DFT results

HSE12s run on Ta3Pd in Cmmm, at 8 GPa finished: B_0 = 242 GPa